According to PBEsol, a 3-atom W cluster on bare wurtzite ZnO(10-10) (unreacted with the surface) (remark: the same calculation in r2SCAN+rVV10 missed its lab check; rests on an intact structure that is metastable against reacting with the surface) has an energy of the heaped or upright form less the flat-lying form of -0.14 eV.
At the PBEsol level, Cu2 cluster adsorbed on monolayer WS$_{2}$ (unreacted with the surface) (remark: the same calculation in r2SCAN+rVV10 missed its lab check) shows an energy of the heaped or upright form less the flat-lying form of -0.08 eV.
At the PBEsol level, a 6-atom Ag cluster on Mo(110) (unreacted with the surface) (remark: the same calculation in r2SCAN+rVV10 missed its lab check) shows an energy of the heaped or upright form less the flat-lying form of 0.98 eV.
At the r2SCAN+rVV10 level, palladium cluster (n = 3) on a graphene support (unreacted with the surface) (remark: this method missed its lab check) shows an energy of the heaped or upright form less the flat-lying form of 0.24 eV.
According to PBEsol, a 6-atom W nanocluster on a single-layer 1T-PtSe$_{2}$ nanosheet (unreacted with the surface) (remark: the same calculation in r2SCAN+rVV10 missed its lab check; a larger cell may hold a lower, longer shape; rests on an intact structure that is metastable against reacting with the surface; the flat form isn't level) has an energy of the heaped or upright form less the flat-lying form of -3.43 eV.
At the RPBE level, a 2-atom Ti cluster on TiN(111), with a full layer of O in the places of the next N (unreacted with the surface) (remark: the same calculation in r2SCAN+rVV10 missed its lab check; an idealized termination) shows an energy of the heaped or upright form less the flat-lying form of 2.63 eV.
At the rev-vdW-DF2 level, Al4 cluster adsorbed on clean GaN(10$\bar{1}$0) (unreacted with the surface) (remark: the same calculation in r2SCAN+rVV10 missed its lab check; the program warned about an electronic state) shows an energy of the heaped or upright form less the flat-lying form of 1.92 eV.
According to r2SCAN+rVV10, a 2-atom Au cluster on Pt(111) (unreacted with the surface) (remark: this method missed its lab check; the program warned about an electronic state) has an energy of the heaped or upright form less the flat-lying form of 1.58 eV.
According to r2SCAN+rVV10, Pd_4 on Ru(0001)-(2×2)-O (0.25 ML, hcp sites) (unreacted with the surface) (remark: this method missed its lab check; a larger cell may hold a lower, longer shape; rests on an intact structure that is metastable against reacting with the surface; the slab's magnetism may be an artefact) has an energy of the heaped or upright form less the flat-lying form of 1.04 eV.
At the HSE06+D3(BJ)//r2SCAN+rVV10 level, a 2-atom Ag cluster on a free monolayer of MoS2, with one top S in 16 missing (unreacted with the surface) (remark: the same calculation in r2SCAN+rVV10 missed its lab check; only one of the forms has an atom in the vacancy; a much lower form may have been missed; the flat form isn't level) shows an energy of the heaped or upright form less the flat-lying form of 1.53 eV.
According to PBEsol, Ir3 cluster adsorbed on monolayer MoSe$_{2}$ (unreacted with the surface) (remark: the same calculation in r2SCAN+rVV10 missed its lab check; the flat form isn't level) has an energy of the heaped or upright form less the flat-lying form of -0.71 eV.
At the r2SCAN+rVV10 level, Ta_3 cluster on the clean α-Al$_{2}$O$_{3}$(0001) surface (unreacted with the surface) (remark: this method missed its lab check) shows an energy of the heaped or upright form less the flat-lying form of 2.40 eV.
According to r2SCAN+rVV10, a 3-atom Ru cluster on bare TiC(100) (unreacted with the surface) (remark: this method missed its lab check; rests on an intact structure that is metastable against reacting with the surface) has an energy of the heaped or upright form less the flat-lying form of 1.92 eV.
At the RPBE level, Ru5 cluster on Ta(110) (unreacted with the surface) (remark: the same calculation in r2SCAN+rVV10 missed its lab check) shows an energy of the heaped or upright form less the flat-lying form of 3.04 eV.
According to PBEsol, Ru4 cluster adsorbed on clean RuO$_{2}$(110) (unreacted with the surface) (remark: the same calculation in r2SCAN+rVV10 missed its lab check; the slab's magnetism may be an artefact) has an energy of the heaped or upright form less the flat-lying form of 0.62 eV.
According to r2SCAN+rVV10, Ru_2/α-cristobalite SiO$_{2}$(101), F coverage 4.9 per nm² (unreacted with the surface) (remark: this method missed its lab check; rests on an intact structure that is metastable against reacting with the surface) has an energy of the heaped or upright form less the flat-lying form of 0.02 eV.
At the r2SCAN+rVV10 level, Co4 cluster on Ti(0001) (unreacted with the surface) (remark: this method missed its lab check; the slab's magnetism may be an artefact; its magnetic state differs between methods) shows an energy of the heaped or upright form less the flat-lying form of 1.58 eV.
According to PBEsol, a 6-atom Co cluster on bare β-Mo2N(001) (unreacted with the surface) (remark: the same calculation in r2SCAN+rVV10 missed its lab check; the program warned about an electronic state; the flat form isn't level) has an energy of the heaped or upright form less the flat-lying form of 0.61 eV.
At the RPBE level, Cu4 cluster on Co(0001) (unreacted with the surface) (remark: the same calculation in r2SCAN+rVV10 missed its lab check) shows an energy of the heaped or upright form less the flat-lying form of 0.56 eV.
According to RPBE, Mo4 cluster on Cu(100) (unreacted with the surface) (remark: the same calculation in r2SCAN+rVV10 missed its lab check) has an energy of the heaped or upright form less the flat-lying form of 1.45 eV.
At the HSE06+D3(BJ)//r2SCAN+rVV10 level, a 2-atom Ru cluster on bare α-MoO3(010) (unreacted with the surface) (remark: the same calculation in r2SCAN+rVV10 missed its lab check; may include a change of the surface itself; an atom lies within the surface; the program warned about an electronic state) shows an energy of the heaped or upright form less the flat-lying form of 0.06 eV.
At the r2SCAN+rVV10 level, Cu3 cluster on W(110) (unreacted with the surface) (remark: this method missed its lab check) shows an energy of the heaped or upright form less the flat-lying form of 1.73 eV.
At the HSE06+D3(BJ)//r2SCAN+rVV10 level, a 6-atom Cu cluster on bare monoclinic ZrO2(-111) (unreacted with the surface) (remark: the same calculation in r2SCAN+rVV10 missed its lab check) shows an energy of the heaped or upright form less the flat-lying form of 0.39 eV.
At the r2SCAN+rVV10 level, Mo4 cluster adsorbed on clean AlN(10$\bar{1}$0) (unreacted with the surface) (remark: this method missed its lab check; the flat form isn't level) shows an energy of the heaped or upright form less the flat-lying form of 0.78 eV.